{"formula": "reaction of adsorbed NH3 with adsorbed O to give adsorbed NH2 and adsorbed OH on Ru(0001) pre-covered with 5.9 O atoms per nm²", "case": "supercell area of 1.02 nm²", "xc": "RPBE//rev-vdW-DF2", "remark": "not checked against measurements", "reaction energy (each species adsorbed separately) [eV]": 0.89}